DFT results

An H atom (neighbours In at 2.02 Å (which has 5 O), In at 2.13 Å (4 O), In at 2.40 Å (5 O); nearest O at 2.56 and 2.69 Å) at an O vacancy holding one H (charge +1; as H on metal; the missing O was bonded to 4 In; nearest metals In at 2.1 Å, In at 2.2 Å, In at 2.2 Å, In at 2.4 Å and In at 3.8 Å) in amorphous In-Zn-O with In:Zn = 5:1 was studied in LAK on r2SCAN geometries (remark: such values missed their lab check, which had only other elements; a learned potential made the glass; includes a lasting rearrangement of the glass), where its ²H quadrupolar coupling constant (C_Q) equals 0.036 MHz and its η (EFG) equals 0.09.

An O atom (bonded to 2 In and 2 Zn; 2.93 Å from the defect) at an O vacancy (charge 0; the missing O was bonded to 2 In and 2 Zn; nearest metals In at 1.7 Å, Zn at 1.9 Å, Zn at 2.1 Å, In at 2.9 Å and Zn at 3.2 Å) in amorphous In-Zn-O with In:Zn = 1:5 was studied in LAK on r2SCAN geometries (remark: such values missed their lab check; a learned potential made the glass; it may ionize in a larger cell), where its C_Q(¹⁷O) equals -2.57 MHz.

An In atom (bonded to 5 O and 1 H; to 5 O without the defect; 1.92 Å from the defect) at interstitial H (charge -1; as H on metal; nearest metals Zn at 1.9 Å, In at 1.9 Å, Zn at 1.9 Å, Zn at 3.2 Å and Zn at 3.2 Å) in amorphous In-Zn-O with In:Zn = 1:2 was studied in r2SCAN (remark: not checked against measurements; a learned potential made the glass; usually not the lowest form at this charge; includes a lasting rearrangement of the glass; without the cell's charged background, about 0.2 eV higher per unit of positive charge; with the core hole its sign may differ), where its initial-state ΔBE(In 1s) vs. the In mean in the defect-free film equals 0.17 eV and its initial-state ΔBE(In 1s) vs. the same atom without the defect equals 0.12 eV.

Within rev-vdW-DF2, the surface reaction cyclo[C(CH2CO)CHCHCHCH](ads) → cyclo[C(CH2C)CHCHCHCH](ads) + O(ads) on Ir(100) is found to have an oxygen-carbon distance in the activated complex (bond being broken) of 2.07 Å, a modulus of the imaginary harmonic frequency of the transition structure on a rigid slab of 384 cm^-1, a net Bader charge on the adsorbate in the activated complex of -0.92 e and a zero-point energy correction to the forward activation energy of -0.06 eV.

Within HSE06, carbon on the oxygen site with added hydrogen near the interface of a-SiO2 on a-InGaZnO4 (1.2 Å from interface 1 on the amorphous SiO2 side) (remark: one site in one model; includes a wider rearrangement of the stack; an unsure charge correction; its depth differs with its charge; not checked against measurements) is found to have an energy released on binding a free H atom, with the defect in charge state +2 both before and after of 1.62 eV.

Within r2SCAN ΔSCF on r2SCAN+rVV10 geometries, a surface Pd atom (bonded to H and 9 Pd; level with the adsorbate-free surface's top heavy atom; one of 3 alike) beside the adsorbed product of the step N2H4 → NHNH2* + H* (N2H4 dissociates at a bond to H) on bare Pd(111) (coverage 0.95 per nm²) (remark: the product may have lower forms) is found to have a Pd 3d5/2 core-level binding energy (CLBE, Fermi-level reference, aligned to one measured peak) of 335.05 eV, a Pd 3d5/2 core-level shift with respect to the substrate line of -0.03 eV, an initial-state contribution to the substrate-referenced palladium 3d5/2 binding-energy shift of -0.31 eV and a final-state term of ΔE_B(Pd 3d5/2) relative to the substrate peak of 0.28 eV.

the complex of WH(O)F3 with SiF(CH3)3 formed when WOF4 and SiH(CH3)3 exchange ligands in the gas phase (singlet state) was studied in r2SCAN-D4//ωB97X-D3(BJ) (remark: not checked against measurements), where its enthalpy at 298 K with respect to the infinitely separated reactants equals -56.1 kJ/mol.

Within LAK on r2SCAN geometries, a Ga atom (neighbours O at 1.83, 1.83 and 1.87 Å; nearest metal Zn at 2.91 Å; 2.07 Å from the defect) at an O vacancy holding one H (charge 0; as H on metal; the missing O was bonded to 1 Ga and 3 Zn; nearest metals Zn at 1.7 Å, Zn at 1.9 Å, Ga at 2.1 Å, Zn at 2.2 Å and In at 3.4 Å) in InGaZnO4 in the amorphous phase (remark: a learned potential made the glass; it may ionize in a larger cell; this form is never the stable one in HSE06) is found to have a s-channel spin population in the atom's projector augmented-wave sphere of 0.024 electrons, a p-electron spin moment of the atom within its PAW sphere of 0.041 electrons and a d-projected spin population within the atomic PAW sphere of 0.011 electrons.

A Co atom (bonded to 5 C and Co; one of 2 alike) of intact adsorbed dicobalt hexacarbonyl tert-butylacetylene on bare m-ZrO2(-111) surface (adsorbate coverage of 0.75 per nm²) was studied in PBEsol ΔSCF on r2SCAN+rVV10 geometries (remark: not checked against measurements; at best metastable, as a reacted form is lower; less sure for a transition metal in a compound), where its core-level Co 2p3/2 binding-energy shift (relative to Co bonded to 5 C and Co in gaseous CCTBA) equals -1.50 eV.

V_O with added S near the a-HfO2/a-In2O3 interface (0.0 Å from interface 1 on the amorphous HfO2 side) was studied in HSE06 (remark: one site in one model; a metastable level; the glass itself may hold the carrier; this method missed its lab check), where its +1/0 CTL referenced to the VBM of amorphous In2O3 equals 1.25 eV.

Within r2SCAN, a Si-on-Hf substitution neighboring a missing O atom in ordered Hf0.5Zr0.5O2 (#7) (at an O site coordinated by 2 Hf and 2 Zr (mean distance 2.19 Å), magnetic moment 1 μB in charge state +1 and 0 μB in charge state 0, metastable configuration in charge state 0) (remark: one charge is never the lowest (negative U); the host also self-traps holes; such values missed their lab check) is found to have a spectral width of the emission at T = 0 K (h⁺ capture, initial q = 0) of 0.48 eV.

wurtzite AlN co-doped with B (12.5% of cation sites) and Gd (12.5% of cation sites) (zero external stress, single Al36B6Gd6N48 SQS cell, lowest-lying free (unconstrained) switching path found, 48-f.u. cell) was studied in r2SCAN+rVV10 (remark: 4f levels left out), where its transition-state cell volume normalised by the number of cation sites equals 22.02 Å^3, its saddle-point c/a ratio equals 1.576 and its computed band gap (at the transition state) equals 2.84 eV.

A Ga atom (bonded to 5 O; 3.67 Å from the defect) at an O vacancy (charge +2; the missing O was bonded to 3 Ga; nearest metals Ga at 1.4 Å, Ga at 2.0 Å, Ga at 2.3 Å, Ga at 2.7 Å and Ga at 3.3 Å) in Ga2O3 in the amorphous phase was studied in HSE06 on r2SCAN geometries (remark: such values missed their lab check; a learned potential made the glass), where its C_Q(⁷¹Ga) equals 18.5 MHz.

Mn migration by the vacancy mechanism in NbN (P-6m2) (on Nb's site, paired with a vacancy of Nb, rich limits set by the pure elements or spontaneous vacancies, ignoring other compounds) was studied in optB86b-vdW on r2SCAN geometries (remark: the same calculation in r2SCAN missed its lab check; diffusion in real samples may be far faster), where its Q with thermal equilibrium vacancies (Nb-rich limit) equals 6.23 eV and its Q with thermal equilibrium vacancies (N-rich limit) equals 3.56 eV.

The band of the rock of CH3 bonded to Ga (mixed with the rock of CH3 bonded to Si; the highest in wavenumber of 3 such; one mode per cell) at the reacting site after the step Ga(CH3)3(g) → Ga(CH3)2* + CH3* (at two bonded surface atoms (bare Si and bare Si)) on Si(110) with adsorbed H covering the rest of the surface (cell covering 1.3 square nanometres) was studied in PBEsol (remark: the product may have lower forms), where its harm. freq. equals 745 cm^-1.

Within HSE06, an N dangling bond (backed by two Si) near the interface of Si2N2O on Si(001) (4.7 Å into the amorphous Si2N2O from interface 2, total charge 0, reaction: N• + H2 → N-H + H) (remark: one path at one site in one model; the released atom ends up bonded, not free; not checked against measurements) is found to have a FS energy referenced to the separated reactants, neutral dangling bond and gas-phase H2 of -0.38 eV.

Within HSE06 on r2SCAN geometries, an O atom (bonded to 1 In and 3 Zn; 3.68 Å from the defect) at interstitial H (charge -1; as H on metal; nearest metals Zn at 1.6 Å, Zn at 1.7 Å, Ga at 2.5 Å, Zn at 2.5 Å and Ga at 3.0 Å) in amorphous indium gallium zinc oxide with an atomic ratio of In:Ga:Zn = 2:1:3 (remark: such values missed their lab check; a learned potential made the glass; usually not the lowest form at this charge) is found to have a C_Q(¹⁷O) of 1.99 MHz.

A Si-on-As substitution neighboring a Si-on-As substitution in zincblende GaAs (#216) (charge 0, atom: As with 4 Ga at 2.43 to 2.47 Å, 4.0 Å from the defect) was studied in r2SCAN ΔSCF (remark: such values missed their lab check; the ground state's spin is unsure; one k-point can split like atoms by about 0.3 eV), where its initial-state term of ΔE_B(As 3d) (defective minus perfect crystal) equals -0.18 eV.

the gas-phase formation of InBrF2 and HF from InF3 and HBr by protonolysis was studied in ωB97X-D3(BJ), where its r(In–F) of the reacting bond in the first reactant equals 1.92 Å, its Mayer bond index for the In-F bond that reacts in the first reactant equals 0.91, its Hirshfeld stockholder charge of the first reactant's indium atom equals 0.99 e, its reacting H-Br bond distance in reactant 2 equals 1.42 Å and its Mayer bond order of the reacting H-Br bond in the second reactant equals 0.99.

the aqueous cleavage of the Si-N bond of SiF3-NHSiH3 (a cluster model of silicon nitride) by HF2⁻ (6 further explicit waters, etchant at 1 mol/L, associative path) was studied in PBE0-D3(BJ)/SMD//B3LYP-D4 (remark: this method missed its lab check; rough, as its top isn't a saddle; ωB97M-V's Si-N barriers are far below those from measured etch rates), where its activation free energy at 25 °C (largest rise from the reactants or any earlier minimum) equals 32.7 kJ/mol and its log10 of the pseudo-first-order Eyring rate constant per bond in s⁻¹ at 25 °C and 1 mol/L etchant equals 7.1.

Within PW6B95-D3(BJ)//ωB97X-D3(BJ) (ωB97X-V for some structures), the reactant complex of the gas-phase protolysis Ni(tmeda)Cl2 + HN(CH3)2 → Ni(N(CH3)2)(tmeda)Cl + HCl (triplet; tmeda: tetramethylethylenediamine) (remark: not checked against measurements) is found to have an enthalpy at 298 K with respect to the infinitely separated reactants of -76.1 kJ/mol.

An N atom (in C11H24HfN3; bonded to 2 C and Hf, and to Hf of the surface) of reacted HfCp(NMe2)3 (turned into C11H24HfN3 (with H from the slab, on Hf and O)) on hydroxylated m-HfO2(001) at a bridging OH coverage of 7.6 nm⁻² (adsorbate coverage of 0.95 per nm²) was studied in PBEsol ΔSCF on r2SCAN+rVV10 geometries (remark: its lab check passed, but had no case like this; other products may be lower), where its N 1s BE (vs. E_vac of the adsorbate-free surface, one-point calibration to experiment) equals 403.47 eV.

aqueous H2O2/HCl oxidation of the corner SiH-Si bond on an H-terminated Si10 cage representing Si(111) (microsolvated by 3 additional waters, 1 M etchant with its components preassociated, oxidation in a single step) was studied in r2SCAN-D4/SMD//B3LYP-D4 (remark: this method missed its lab check; another saddle is lower in this method), where its activation free energy at 25 °C (largest rise from the reactants or any earlier minimum) equals 103.8 kJ/mol and its log10 of the reaction rate per bond in 1/s from the Eyring equation at 25 °C with the preassociated etchant complex at 1 M equals -5.4.

Within r2SCAN+rVV10, anatase TiO2 co-doped with 2 Sc and 2 Ta on Ti sites per 8 formula units (most stable configuration found, cell and ions fully relaxed, P-1 symmetry, ideal anatase axes (a ≤ b)) (remark: this method missed its lab check) is found to have a soft-mode fraction of the ionic dielectric tensor component ε_ion,cc of 0.56.

The etch step (*O)SnF3 + HF(g) → *OH + SnF4(g) (HF breaking the last Sn-O back bond; once the site has reacted with 2 HF; Sn in place of the reacting Si atom; the site also has a dative bond to *OH) on (101) surface of α-cristobalite SiO2 with a single-silanol density of 4.9 nm⁻² (computational cell spanning 1.63 nm² in the surface plane) was studied in transition-state theory on RPBE//r2SCAN+rVV10 (remark: r2SCAN+rVV10 missed its lab check on barriers; this method's largest rise lies between other states), where its decadic logarithm of the barrier-crossing frequency per vacant site in s⁻¹ from the gas at 1 Torr and 25 °C equals -5.4, its decadic logarithm of the barrier-crossing frequency per vacant site in s⁻¹ from the gas at 1 Torr and 250 °C equals -2.1, its decadic logarithm of the barrier-crossing frequency per vacant site in s⁻¹ from the gas at 1 Torr and 600 °C equals -0.3, its log10(k/s⁻¹) for barrier crossing from the adsorbed state at 25 °C equals -0.9, its log10(k/s⁻¹) for barrier crossing from the adsorbed state at 250 °C equals 4.8 and its log10(k/s⁻¹) for barrier crossing from the adsorbed state at 600 °C equals 7.9.

interstitial H near the interfaces of ZrO2 on an interfacial SiO2 layer on Si(001) (0.7 Å into a-SiO2 from interface 2 (first SiO2-ZrO2 interface), bonded to 1 O for q = +1, to 1 Zr for q = -1) was studied in r2SCAN (remark: one site in one model; one charge is only metastable; the H stays a proton, with its electrons on the stack's own atoms; the same calculation in HSE06 missed its lab check), where its +1/0 CTL with respect to the VBM of Si equals 2.23 eV.

α-Ga2O3 (R-3c) doped with Si on 3.12% of the Ga sites (1.3×10²¹ cm⁻³) (periodic charge-neutral doping, pristine r2SCAN lattice constants, SOC not included) was studied in TASK on r2SCAN geometries (remark: the same calculation in HSE06 missed its lab check), where its Fermi energy E_F above the valence-band maximum (VBM) equals 5.702 eV, its electron optical effective mass equals 0.451 m₀ and its bare plasma frequency ω_p equals 1.99 eV.

A Zn atom (bonded to 4 O; 3.48 Å from the defect) at an O vacancy (charge +2; the missing O was bonded to 2 In, 1 Ga and 1 Zn; nearest metals In at 2.1 Å, Ga at 2.4 Å, In at 2.7 Å, Zn at 2.7 Å and In at 3.5 Å) in amorphous indium gallium zinc oxide with an atomic ratio of In:Ga:Zn = 2:1:1 was studied in r2SCAN (remark: such values missed their lab check; a learned potential made the glass), where its ⁶⁷Zn quadrupole coupling constant (C_Q) equals -19.0 MHz and its η (EFG) equals 0.79.

the wet-etch step in which aqueous NH2O⁻ breaks the Si-Ge bond of the SiGe cluster model Si(GeH3)3-GeH3 (3 extra explicit H2O, [etchant] = 1 M, associative pathway) was studied in r2SCAN-D4/SMD//B3LYP-D4 (remark: this method missed its lab check), where its Gibbs energy change ΔG for forming the prereaction complex from the separated reactants at 25 °C equals 25.1 kJ/mol, its ΔG‡(TS1) vs. separated reactants (Si–O formation, 25 °C) equals 37.2 kJ/mol, its relative free energy ΔG of the adduct IM1 at 25 °C (separated reactants taken as zero) equals 13.7 kJ/mol, its ΔG(IM2) relative to isolated reactants (bond cleaved, new group on central atom, T = 25 °C) equals 43.3 kJ/mol, its ΔG(separated reactants → H-transfer TS3) at 25 °C equals 70.4 kJ/mol and its Gibbs free energy change from the separated reactants to the product complex at 25 °C equals -24.9 kJ/mol.

Within rev-vdW-DF2//r2SCAN+rVV10, the removal of one surface atom as H2O(g) on hydroxylated α-Al2O3(1-102), with 4.1 terminal OH and 4.1 bridging OH per nm², after adsorbing 4.9 HCl per nm² (1.22 nm² cell) (remark: not checked against measurements; an upper bound; the starting surface has a lower form) is found to have a ΔE_rem (minimum over sites found, any ligands supplied by the surface) of 1.06 eV.

Within transition-state theory with Eckart tunneling on PW6B95-D3(BJ)//ωB97X-D3(BJ), the protolytic ligand exchange Ir(acac)(CO)2 + PH3 → Ir(PH2)(CO)2 + Hacac in the gas phase (Hacac: acetylacetone (enol), acac: acetylacetonate) (remark: the same calculation in ωB97M-V missed its lab check on rates; in ωB97M-V at 300 °C it's limited by the products' separation, so only an upper bound) is found to have a log10 k at 100 °C (high-pressure limit, k in cm³ molecule⁻¹ s⁻¹) of -26.1, a log10 k at 200 °C (high-pressure limit, k in cm³ molecule⁻¹ s⁻¹) of -22.0, a log10 k at 300 °C (high-pressure limit, k in cm³ molecule⁻¹ s⁻¹) of -19.4 and a log10 k at 400 °C (high-pressure limit, k in cm³ molecule⁻¹ s⁻¹) of -18.0.

Within HSE06, a Ga-on-Al substitution neighboring a Ti-on-Al substitution in wurtzite AlN (charge 0, spin 1/2, about C1 symmetry, nucleus: Al with 4 N at 1.87 to 1.89 Å, 3.19 Å from the atom with the most spin) is found to have a ²⁷Al nuclear quadrupole coupling constant (NQCC) of 1.90 MHz, a quadrupole asymmetry parameter of 0.62, a Voronoi spin population of the atom of 0.004 electrons, a net s-electron spin within the atom's projector augmented-wave sphere of 0.001 electrons, an atomic p spin population ρ_p (PAW sphere) of 0.001 electrons and a d-orbital spin population in the atom's PAW sphere of 0.001 electrons.